According to ωB97M-V/C-PCM//B3LYP-D4, the aqueous reaction C2H8O2Si2 (SMILES C[Si]1(C)O[SiH2]O1) + H3PO4 → Si(CH3)2(OSiH2OH)(OP(O)(OH)2) (1 molar in pure water, molecules treated as undissociated, explicit solvent omitted) (remark: checked against only a few measurements) has a reaction free energy at 25 °C of -90.7 kJ mol⁻¹.

At the ωB97M-V/SMD//B3LYP-D4 level, the forward reaction of the aqueous equilibrium Si(NH₂)₃(NHSi(OH)₃) + H₂O ⇌ Si(NH₂)₄ + Si(OH)₄ (1 molar in pure water, molecules treated as undissociated, explicit solvent omitted) (remark: checked against only a few measurements) shows a reaction free energy at 25 °C of -32.6 kJ mol⁻¹ and a ΔE<sub>elec</sub> of reaction of -9.2 kJ mol⁻¹.

At the ωB97M-V/C-PCM//B3LYP-D4 level, the reaction of HCl with Ge(OH)(OGeH<sub>3</sub>)<sub>3</sub> in water to give GeH<sub>3</sub>(OH) and GeCl(OH)(OGeH<sub>3</sub>)<sub>2</sub> (1 molar in pure water, molecules treated as undissociated, explicit solvent omitted) (remark: checked against only a few measurements) shows a reaction free energy at 25 °C of -25.7 kJ mol⁻¹.

According to ωB97M-V/C-PCM//B3LYP-D4, the reaction of HF with SiH<sub>2</sub>(NH<sub>2</sub>)(SiH<sub>3</sub>) in water to give SiH<sub>2</sub>F(NH<sub>2</sub>) and SiH<sub>4</sub> (1 molar in pure water, molecules treated as undissociated, explicit solvent omitted) (remark: checked against only a few measurements) has a reaction free energy at 25 °C of -157.0 kJ mol⁻¹.

According to r2SCAN-D4/SMD//B3LYP-D4, the reaction of HOCl with Si(OH)<sub>3</sub>(GeH<sub>3</sub>) in water to give HCl and Si(OH)<sub>3</sub>(OGeH<sub>3</sub>) (1 molar in pure water, molecules treated as undissociated, explicit solvent omitted) (remark: checked against only a few measurements) has a reaction free energy at 25 °C of -378.7 kJ mol⁻¹.

According to LC-ωPBE-D3(BJ)/SMD//B3LYP-D4, the aqueous reaction CH3C(O)OOH + H16Ge10O2 (SMILES [OH][Ge]1([OH])[GeH]2[GeH2][GeH]3[GeH2][GeH]([GeH2]2)[GeH2][GeH]1[GeH2]3) → CH3COOH + H16Ge10O3 (SMILES [OH][Ge]1([OH])[O][GeH]2[GeH2][GeH]3[GeH2][GeH]([GeH2]2)[GeH2][GeH]1[GeH2]3) (1 molar in pure water, molecules treated as undissociated, explicit solvent omitted) (remark: checked against only a few measurements) has a reaction free energy at 25 °C of -362.4 kJ mol⁻¹.

According to LC-ωPBE-D3(BJ)/SMD//B3LYP-D4, the aqueous reaction Si(OH)3(N(CH3)(SiH3)) + H2O → SiH3(NHCH3) + Si(OH)4 (undissociated molecules at 1 mol/L in pure water, no explicit solvent) (remark: checked against only a few measurements) has a reaction free energy at 25 °C of -40.9 kJ mol⁻¹.

According to LC-ωPBE-D3(BJ)/SMD//B3LYP-D4, the reaction of HF with Si(NH<sub>2</sub>)(SiH<sub>3</sub>)<sub>2</sub>(NHSiH<sub>3</sub>) in water to give SiH<sub>3</sub>(NH<sub>2</sub>) and SiF(NH<sub>2</sub>)(SiH<sub>3</sub>)<sub>2</sub> (1 molar in pure water, molecules treated as undissociated, explicit solvent omitted) (remark: checked against only a few measurements; the continuum hydrates HF too weakly) has a reaction free energy at 25 °C of -68.0 kJ mol⁻¹.

At the r2SCAN-D4/SMD//B3LYP-D4 level, the reaction of Si(OH)<sub>3</sub>(SiH<sub>2</sub>CH<sub>3</sub>) with H<sub>2</sub>O<sub>2</sub> in water to give Si(OH)<sub>3</sub>(OSiH<sub>2</sub>CH<sub>3</sub>) and H<sub>2</sub>O (1 molar in pure water, molecules treated as undissociated, explicit solvent omitted) (remark: checked against only a few measurements) shows a reaction free energy at 25 °C of -550.0 kJ mol⁻¹.

According to PBE0-D3(BJ)/SMD//B3LYP-D4, the aqueous reaction SiF3(SiH2F) + H2O → SiH3F + SiF3(OH) (undissociated molecules at 1 mol/L in pure water, no explicit solvent) (remark: checked against only a few measurements) has a reaction free energy at 25 °C of -119.1 kJ mol⁻¹.

According to r2SCAN-D4/SMD//B3LYP-D4, the aqueous reaction NH2OH + SiH(OH)(GeH3)2 → SiH(OH)(GeH3)(ONH2) + GeH4 (undissociated molecules at 1 mol/L in pure water, no explicit solvent) (remark: checked against only a few measurements) has a reaction free energy at 25 °C of -81.1 kJ mol⁻¹.

According to DLPNO-CCSD(T)/CBS//B3LYP-D4 plus ωB97M-V/SMD solvation, the reaction of S(O)<sub>2</sub>(OH)(OOH) with SiH(OH)<sub>2</sub>(SiH<sub>3</sub>) in water to give H<sub>2</sub>SO<sub>4</sub> and Si(OH)<sub>3</sub>(SiH<sub>3</sub>) (1 molar in pure water, molecules treated as undissociated, explicit solvent omitted) (remark: checked against only a few measurements) has a reaction free energy at 25 °C of -479.7 kJ mol⁻¹.

According to ωB97M-V/C-PCM//B3LYP-D4, the aqueous-phase reaction of In(OH)<sub>2</sub>(NHInCl<sub>2</sub>(H<sub>2</sub>O))(H<sub>2</sub>O) with H<sub>2</sub>O<sub>2</sub> to give InCl<sub>2</sub>(OOH)(H<sub>2</sub>O) and In(OH)<sub>2</sub>(NH<sub>2</sub>)(H<sub>2</sub>O) (1 molar in pure water, molecules treated as undissociated, explicit solvent omitted) (remark: checked against only a few measurements) has a reaction free energy at 25 °C of 22.3 kJ mol⁻¹.

According to ωB97M-V/C-PCM//B3LYP-D4, the reaction of SiH(CH<sub>3</sub>)<sub>3</sub> with H<sub>2</sub>O in water to give Si(OH)(CH<sub>3</sub>)<sub>3</sub> and H<sub>2</sub> (1 molar in pure water, molecules treated as undissociated, explicit solvent omitted) (remark: checked against only a few measurements) has a reaction free energy at 25 °C of -85.0 kJ mol⁻¹.

According to PBE0-D3(BJ)/SMD//B3LYP-D4, the aqueous reaction HCl + In(OH)2(OInCl2(H2O))(H2O) → InCl3(H2O) + In(OH)3(H2O) (undissociated molecules at 1 mol/L in pure water, no explicit solvent) (remark: checked against only a few measurements) has a reaction free energy at 25 °C of -38.8 kJ mol⁻¹.

At the ωB97M-V/C-PCM//B3LYP-D4 level, the reaction of SiF<sub>3</sub>(NHBH<sub>2</sub>) with HF in water to give BH<sub>2</sub>(NH<sub>2</sub>) and SiF<sub>4</sub> (1 molar in pure water, molecules treated as undissociated, explicit solvent omitted) (remark: checked against only a few measurements) shows a reaction free energy at 25 °C of -70.1 kJ mol⁻¹.